Computed values

DFT (r2SCAN) gives TiCoRhSi [Cmmm] (at 2.5 GPa) a longest Si–neighbour distance in the first coordination sphere of 2.883 Å and a relative volume change of -1.054 %.
DFT (r2SCAN) predicts that LaRuPbSi [P2₁/m] (+1% uniaxial strain along [010]) has a longest Si–neighbour distance in the first coordination sphere of 2.739 Å and a mean transverse strain ε_trans of -0.284 %.
DFT (r2SCAN) gives C49 zirconium disilicide (+1% biaxial strain in the (010) plane) a longest Si–neighbour distance in the first coordination sphere of 2.978 Å and an εzz (z normal to the (010) plane) of -0.786 %.
DFT (r2SCAN) gives Al₈SiCN₄S₂ [Amm2] (-4.5% uniaxial strain along [100]) a longest Si–neighbour distance in the first coordination sphere of 2.279 Å and a mean transverse strain ε_trans of 1.420 %.
hybrid DFT (HSE06) predicts that Ag₂HgSiS₄ [Pmn2₁] (-1.5% biaxial strain in the (001) plane) has a longest Si–neighbour distance in the first coordination sphere of 2.132 Å and an εzz (z normal to the (001) plane) of 1.191 %.
DFT (r2SCAN) gives HfTi3Si2Ge2 [Pm] (+1.5% uniaxial strain along [001]) a longest Si–neighbour distance in the first coordination sphere of 2.803 Å and a mean transverse strain ε_trans of -0.411 %.
DFT-PBEsol predicts that Ni5Si [Cmmm] (-0.8% biaxial strain in the (001) plane) has a longest Si–neighbour distance in the first coordination sphere of 2.471 Å and an εzz (z normal to the (001) plane) of 1.036 %.
DFT (r2SCAN) gives ZrCoSi [Pnma] (+1.2% biaxial strain in the (010) plane) a longest Si–neighbour distance in the first coordination sphere of 2.789 Å and an εzz (z normal to the (010) plane) of -0.969 %.
hybrid DFT (HSE06) predicts that Rb₂SiSb₂ [Ibam] has a longest Si–neighbour distance in the first coordination sphere of 2.604 Å.
DFT (r2SCAN) gives WSi2 [Pnma] a longest Si–neighbour distance in the first coordination sphere of 2.953 Å.
DFT (r2SCAN) predicts that Ag₂SiSeTe₂ [Cmc2₁] (-1.6% biaxial strain in the (100) plane) has a longest Si–neighbour distance in the first coordination sphere of 2.472 Å and an εzz (z normal to the (100) plane) of 1.955 %.
hybrid DFT (HSE06) gives Ca3SiO [Pnma] (at 4.5 GPa) a longest Si–neighbour distance in the first coordination sphere of 3.472 Å and a relative volume change of -6.069 %.
DFT (r2SCAN) predicts that HfSi₄C₄Sn [Cm] (+1.5% biaxial strain in the (001) plane) has a longest Si–neighbour distance in the first coordination sphere of 1.951 Å and an εzz (z normal to the (001) plane) of -1.008 %.
DFT (r2SCAN) gives Ge₆Si₅C₃ [Cm] (at 6 GPa) a longest Si–neighbour distance in the first coordination sphere of 2.314 Å and a relative volume change of -4.716 %.
DFT (r2SCAN) predicts that Co3Ni3Ge2Si4 [Pm] (at 8 GPa) has a longest Si–neighbour distance in the first coordination sphere of 2.663 Å and a relative volume change of -3.910 %.
hybrid DFT (HSE06) predicts that wurtzite-derived beryllium silicon nitride has a longest Si–neighbour distance in the first coordination sphere of 1.747 Å.